C1 Cl1 Np1 (C2/m) | r2SCAN+rVV10 | ΔE_f -1.34 eV atom⁻¹
LiErS2 (R-3m) | r²SCAN | ΔE_f -2.13 eV atom⁻¹
Al2 Se6 Zn3 (R3) | r²SCAN | ΔE_f -0.92 eV atom⁻¹
Al1 Am1 O5 Ra2 (P21) | r²SCAN | ΔE_f -3.06 eV atom⁻¹
CuMgCl4 (P21/c) | r2SCAN+rVV10 | ΔE_f -1.49 eV atom⁻¹
H2 Mg3 Na1 O12 P3 (C2/c) | r²SCAN | ΔE_f -2.52 eV atom⁻¹
O2 P1 (P21/m) | r2SCAN+rVV10 | ΔE_f -1.92 eV atom⁻¹
Cu3(PO4)2·H2O (C2/c) | r²SCAN | ΔE_f -1.55 eV atom⁻¹